DFT results

rev-vdW-DF2//r²SCAN+rVV10 run on otherwise bare Ge(001)-(2×1), reaction Ga(CH3)2* → GaCH3* + CH3* (decomposition of an adsorbed fragment; the group's CH3 moves to a surface Ge atom that is three or more bonds from its site, and its Ga atom bonds to a surface Ge atom that is two bonds from its site) at the two atoms of one dimer (Ge-Ga(CH3)2 and Ge-CH3), 2.56 nm² simulation cell (remark: not checked against measurements) finished: reaction energy = -0.21 eV, reaction energy (to the product, at the best site found) = -0.60 eV
ωB97M-V/SMD//B3LYP-D4 with 12 explicit outer waters run on aqueous [Ge(C2O4)2(OH)2]²⁻, octahedral, singlet, ligand bound by 4 carboxyl O; ligand, in any protonation state: oxalate finished: total intrinsic atomic orbital charge on the outer waters = -0.39 e
HSE06 run on Mo on W's site in free-standing monolayer WSe2 (2H) under 2% biaxial tension (remark: such sites, shapes and spins missed their lab check) finished: net spin moment (charge 0) = 0.0 μB, distance from the Mo atom to its nearest neighbour, Se (charge 0) = 2.53 Å, Bader charge of the Mo atom (charge 0) = 1.04 e
r²SCAN+rVV10 run on GaN with dual cation substitution by Mg (8.33%) and Si (8.33%) in the layered-hexagonal (h-BN-type) phase, layers held planar, film constrained in plane to the (0001) net of the wurtzite phase, equibiaxial strain -2%, alloy modeled by one Ga40Mg4Si4N48 SQS finished: effective coordination number of N = 3.1, mean bond length of N = 1.817 Å
r2SCAN run on Si_2Ge≡Ge• dangling bond with added Cl, near the SiO2/relaxed Si0.5Ge0.5(001) interface, at a depth of 1.4 Å in the Si0.5Ge0.5 from interface 1 (remark: one site in one model; the site was built around H, so may be tight; a lower structure may be missing; not checked against measurements) finished: binding energy (positive if bound) relative to a free Cl atom (charge 0 before and after) = 2.96 eV, binding energy (positive if bound) relative to a free Cl atom (Fermi level at the VBM of Si0.5Ge0.5) = 2.96 eV, binding energy (positive if bound) relative to a free Cl atom (Fermi level at mid-gap of Si0.5Ge0.5) = 2.96 eV, binding energy (positive if bound) relative to a free Cl atom (Fermi level at the CBM of Si0.5Ge0.5) = 2.74 eV
HISS run on beta-Si3N4, defect pair of C substituting for Si and a N vacancy defect (C_Si–Vac_N), N site with 3 Si ligands, mean bond length 1.74 Å, net spin moment 0 μB when the charge is -1 and 1 μB when it is -2, metastable geometry at charge -2 finished: mass-weighted displacement ΔQ between the charge states (-1/-2) = 1.81 amu^½ Å, largest displacement of an atom between the charge states (-1/-2) = 0.24 Å
HSE06 run on near-interface C dangling bond backed by three Si, SiO2 on the polar faces of 4H-SiC, model 3, 0.8 Å into the 4H-SiC from interface 2, the C face, (000-1), of 4H-SiC against SiO2, total charge +1, reaction: C-H + H on an anion → bare C + H2 (remark: one path at one site in one model; an end point may not be fully relaxed; this method missed its lab check) finished: energy of the initial state relative to the neutral dangling bond alone, H2 in the gas and a hole at the valence edge of 4H-SiC = -1.98 eV, energy of the transition state relative to the neutral dangling bond alone, H2 in the gas and a hole at the valence edge of 4H-SiC = 0.53 eV, energy of the final state relative to the neutral dangling bond alone, H2 in the gas and a hole at the valence edge of 4H-SiC = 0.32 eV
r²SCAN+rVV10 run on otherwise clean Si0.75Ge0.25(001)-2×1, band of the Si-H stretch of SiH bonded to three Si (one mode per cell) at the reacting site before the step Cl* + H* → HCl(g) (at neighbouring atoms of two dimers in one row (Si-Cl and Si-H)), slab model with a cell area of 2.4 nm² finished: mean length of the stretching bonds = 1.489 Å, Cartesian force constant between the bond's two atoms (along the bond) = 16.5 eV/Å²
LAK on r²SCAN geometries run on amorphous In-Ga oxide (In:Ga = 1:2), O atom (of those within 4 Å) whose 1s level changes most at an O vacancy holding two H (charge 0) (remark: such values missed their lab check; a learned potential made the glass; some sites include a lasting rearrangement of the glass) finished: size of the quadrupole coupling C_Q of ¹⁷O (mean over 8 sites) = 4.04 MHz, size of the quadrupole coupling C_Q of ¹⁷O (lowest of 8 sites) = 2.21 MHz, size of the quadrupole coupling C_Q of ¹⁷O (highest of 8 sites) = 5.61 MHz, scatter (1σ) of the size of the quadrupole coupling C_Q of ¹⁷O (over 8 sites) = 1.20 MHz
HSE06 run on O atom in an interstitial position near the boundary between orthorhombic Hf0.5Zr0.5O2(100) and amorphous Al2O3, site in a-Al2O3 at 2.4 Å from interface no. 1, coordinated by 4 Al in the 0 state and by 3 Al in the -2 state (remark: one site in one model; a metastable level; not converged with the cell's size; this method missed its lab check; includes rebonding) finished: vertical level above valence band of orthorhombic Hf0.5Zr0.5O2 (charge -1 to -2) = 4.19 eV, relaxation energy after the vertical transition (charge -1 to -2) = 2.06 eV, vertical level above valence band of orthorhombic Hf0.5Zr0.5O2 (charge -2 to -1) = 0.67 eV, relaxation energy after the vertical transition (charge -2 to -1) = 1.46 eV, mass-weighted displacement ΔQ between the charge states (-1/-2) = 3.4 amu^½ Å
r²SCAN on HSE06 geometries run on HfZrO4 [Pc], W on Hf's site, polar orthorhombic phase, Hf and Zr in alternate (001) planes, charge +1, spin 1/2, about C1 symmetry, nucleus: W with 7 O at 1.93 to 2.21 Å, part of the defect and with the most spin (remark: transition-metal guests' couplings missed their lab check; the orbital term is left out, and may be large; the isotropic part lacks core polarization; in a test radical the isotropic part was over 25% off the all-electron value) finished: axial ¹⁸³W hyperfine coupling b (A∥ = a + 2b) = -30.0 MHz
RPBE//rev-vdW-DF2 run on reaction Zr(cyclo[C(CH3)CHCCHCH])* → Zr* + cyclo[C(CH3)CHCCHCH]* on Al-terminated D023-ZrAl3(110) (remark: this method puts whole depositions too far uphill) finished: reaction energy (each species adsorbed separately) = 1.58 eV
optB86b-vdW on r²SCAN geometries run on tetragonal Ru2Al3 [I4/mmm], Ag diffusion by exchange with a vacancy, replacing ruthenium, with a ruthenium-site vacancy as its partner (remark: not checked against measurements; an upper bound; activation energies built on it missed their lab check) finished: migration barrier (within the (001) plane) = 3.22 eV, upper bound on the migration barrier (in all three dimensions) = 6.36 eV, top of the highest hop in which the guest moves (above the lowest guest-vacancy pair) = 2.08 eV
RPBE//r²SCAN+rVV10 run on Si0.5Ge0.5(100)-p(2×2) buckled-dimer surface, no adsorbates, etch step (*Ge)(*Si)(*SiI)GeI → (*Ge)(*Si)GeI2 + *Si (I moving from its neighbour; once the site has reacted with 1 I2), lateral cell size: 1.22 nm² (remark: r2SCAN+rVV10 missed its lab check on barriers; a higher saddle may lie on the way; one random arrangement of the alloy; other bonds change too; the product isn't quite the equation's; the saddle covers only a later part of the step; the saddle covers only part of the step) finished: reverse barrier = 0.10 eV
r²SCAN+rVV10 run on Si(001)-2×1 surface without adsorbates, band of the Si-B stretch of BH2 bonded to Si (one mode per cell) at the reacting site after the step BH3(g) → BH2* + H* (at the two atoms of one dimer (bare Si and bare Si)), slab model with a cell area of 2.4 nm² (remark: the product may have lower forms) finished: mean length of the stretching bonds = 1.945 Å, Cartesian force constant between the bond's two atoms (along the bond) = 13.2 eV/Å²
rev-vdW-DF2 run on N(CH3)2 adspecies on the Al termination of Ni2Al3(10-11) finished: net Bader charge on the adsorbate = -0.90 e, work function change on adsorption (one adsorbate per 1.21 nm²) = -0.39 eV, highest harmonic wavenumber of the adsorbate = 2959 cm-1
r²SCAN+rVV10 run on clean (110)-oriented InP surface, neutral C atom on P's site, 1.47 nm² simulation cell (remark: this method missed its lab check) finished: segregation energy from the sixth atomic layer to the top atomic layer (negative if favourable) = -0.16 eV, segregation energy from the sixth atomic layer to the second atomic layer (negative if favourable) = -0.11 eV, segregation energy from the sixth atomic layer to the third atomic layer (negative if favourable) = 0.09 eV, segregation energy from the sixth atomic layer to the fourth atomic layer (negative if favourable) = -0.04 eV
HSE06 run on W-for-Ga substitution with extra H near the interface of a-SiO2 capping a-InGaZnO4 (model 2), 1.8 Å into the a-InGaZnO4 from interface 1 (remark: one site in one model; the passivant doesn't stay bonded at the defect) finished: net spin moment (charge state +4) = 0.00 μB
LAK on r²SCAN geometries run on In-Ga-Zn oxide (amorphous, 10:1:1 metal atomic ratio), Zn atom (bonded to 4 O at 1.89 to 1.99 Å), sample 7, generated by quenching, no defect introduced (remark: such values missed their lab check; a learned potential made the glass) finished: quadrupole coupling C_Q of ⁶⁷Zn = 30.8 MHz
PBEsol ΔSCF on r²SCAN+rVV10 geometries run on bare GaN(10-10), surface Ga atom (bonded to 3 N, and to C of the adsorbate; 0.2 Å above the adsorbate-free surface's top heavy atom) beside reacted Pt(MeCp)Me3 (split into C8H13Pt (on Ga and N) and CH3 (on Ga)), coverage 1.01 per nm² (remark: its lab check passed, but had no case like this; its calibration, in a metal, may not carry over; other products may be lower) finished: core-level Ga 2p3/2 binding energy (from the vacuum level of the adsorbate-free surface, calibrated to one measured line) = 1121.43 eV
LAK on r²SCAN geometries run on Pmc2₁ MgZnO2 with an Nb-for-Mg substitution level of 3.12% (6.6×10²⁰ cm⁻³), chemically ordered alloy, periodic neutral impurities, r2SCAN lattice of the undoped host, spin-orbit coupling neglected (remark: not checked against measurements) finished: magnetic moment per dopant = 2.01 μB, magnetic moment on Nb = 1.51 μB, magnetic moment on Nb's neighbors = 0.12 μB
RPBE on rescaled r²SCAN geometries run on cubic CoSi [P213], self-supporting film (orientation (100), thickness 3.07 nm), 56-atomic-layer slab, Co/Si termination on both sides, each cut 1.32 Å above the adjacent Co/Si layer (remark: functionals differ widely on its moments) finished: density of states at the Fermi level = 0.297 states/(eV atom)
HSE06 on r²SCAN geometries run on In-Ga-Zn oxide (amorphous, 1:2:1 metal atomic ratio), O atom (bonded to 1 In, 2 Ga and 1 Zn; 3.49 Å from the defect) at interstitial H (charge -1; as H on metal; nearest metals Ga at 1.6 Å, Ga at 1.8 Å, Ga at 2.8 Å, In at 3.0 Å and Ga at 3.2 Å) (remark: such values missed their lab check; a learned potential made the glass; usually not the lowest form at this charge) finished: quadrupole coupling C_Q of ¹⁷O = -2.35 MHz
r²SCAN on HSE06 geometries run on monoclinic ZrO2 [P21/c], Cl on O's site next to N on O's site, charge +1, spin 1/2, on the O site with 3 Zr at a mean 2.09 Å and the O site with 3 Zr at a mean 2.09 Å, about C1 symmetry, nucleus: O with 3 Zr at 2.04 to 2.22 Å, 2.77 Å from the atom with the most spin (remark: this charge is never the stable one; in a test radical the isotropic part was over 25% off the all-electron value) finished: isotropic ¹⁷O hyperfine coupling a = -12.1 MHz, axial ¹⁷O hyperfine coupling b (A∥ = a + 2b) = -6.02 MHz